Calculated properties

We ran DFT (PBEsol) on In2GeF6 (C2/m) (on the lattice of In2TiF6) and found that its mean distance to the nearest neighbour is 1.975 Å and its mean distance from the Ge site to its 6 nearest neighbours is 1.830 Å. When beta-indium(II) selenide (+1.2% shear deformation between [11̄00] and [112̄0]) is calculated with HSE06+D3, the mean distance to the nearest neighbour is 2.636 Å, the shortest distance from In to its first shell of neighbours is 2.636 Å and the longest distance from In to its first shell of neighbours is 2.789 Å. When Al2B3P4As (R3m) (-3% biaxial strain in the (0001) plane, other dimensions held) is calculated with r2SCAN meta-GGA, the mean distance to the nearest neighbour is 2.062 Å, the shortest distance from Al to its first shell of neighbours is 2.216 Å and the longest distance from Al to its first shell of neighbours is 2.352 Å. When Cd₂Se₃Zn (P3m1, trigonal) (at the lattice parameters of Cd₂ZnS₃) is calculated with DFT (PBEsol), the mean distance to the nearest neighbour is 2.439 Å and the mean distance from the Se site to its 4 nearest neighbours is 2.463 Å. When NbRu₃Ti₂ (Amm2, orthorhombic) (at the lattice parameters of Ti₂NbCo₃) is calculated with DFT (PBEsol), the mean distance to the nearest neighbour is 2.583 Å and the mean distance from the Ru site to its 12 nearest neighbours is 2.636 Å. We ran DFT (PBEsol) on In₂O₆W (C2/m, monoclinic) (at the lattice parameters of Bi₂WO₆) and found that its mean distance to the nearest neighbour is 2.007 Å and its mean distance from the In site to its first shell of neighbours is 2.439 Å. We ran DFT (PBEsol) on HgLi₂SSe₃Sn (Cm, monoclinic) (remark: doubtful) and found that its mean distance to the nearest neighbour is 2.471 Å. We ran r2SCAN meta-GGA on indium(II) sulfide (Pnnm, orthorhombic) (+2.25% shear deformation between [010] and [100]) and found that its mean distance to the nearest neighbour is 2.525 Å, its shortest distance from S to its first shell of neighbours is 2.521 Å and its longest distance from S to its first shell of neighbours is 2.563 Å. When CuNiO2 (I4122) (+3% biaxial strain in the (100) plane, other dimensions held) is calculated with r2SCAN meta-GGA, the mean distance to the nearest neighbour is 1.924 Å, the shortest distance from O to its first shell of neighbours is 1.908 Å and the longest distance from O to its first shell of neighbours is 1.974 Å. When CoTa₇ (Pm3̄, cubic) ((001) plane strained biaxially by +1.5%, remaining dimensions unchanged) is calculated with r2SCAN meta-GGA, the mean distance to the nearest neighbour is 2.662 Å, the shortest distance from Co to its first shell of neighbours is 2.895 Å and the longest distance from Co to its first shell of neighbours is 2.928 Å. We ran HSE06+D3 on Sb₂Se₂Te (R3m, rhombohedral) (+0.75% shear deformation between [112̄0] and [11̄00]) and found that its mean distance to the nearest neighbour is 2.883 Å, its shortest distance from Sb to its first shell of neighbours is 2.786 Å and its longest distance from Sb to its first shell of neighbours is 3.001 Å. When C12H8AuN5O3 (C2) (+1.5% biaxial strain in the (001) plane, other dimensions held) is calculated with r2SCAN+D3(BJ), the mean distance to the nearest neighbour is 1.188 Å, the shortest distance from C to its first shell of neighbours is 1.081 Å and the longest distance from C to its first shell of neighbours is 1.422 Å. We ran r2SCAN meta-GGA on Zn7HgSe7Te (P3m1) (on the lattice of Cd7HgSe7Te) and found that its mean distance to the nearest neighbour is 2.634 Å and its mean distance from the Zn site to its 4 nearest neighbours is 2.670 Å. We ran r2SCAN meta-GGA on CoTi₈Zn₃ (P4/mmm, tetragonal) (+3% shear deformation between [110] and [001]) and found that its mean distance to the nearest neighbour is 2.667 Å, its shortest distance from Zn to its first shell of neighbours is 2.710 Å and its longest distance from Zn to its first shell of neighbours is 3.000 Å. When FeB-type TiSi (Pnma) (+4.5% shear strain between [001] and [010]) is calculated with r2SCAN meta-GGA, the mean distance to the nearest neighbour is 2.448 Å, the shortest distance from Ti to its first shell of neighbours is 2.543 Å and the longest distance from Ti to its first shell of neighbours is 2.753 Å. We ran DFT (PBEsol) on AlAg2Cu5 (C2/m) (on the lattice of AlNi2Cu5) and found that its mean distance to the nearest neighbour is 2.491 Å and its mean distance from the Ag site to its 12 nearest neighbours is 2.521 Å.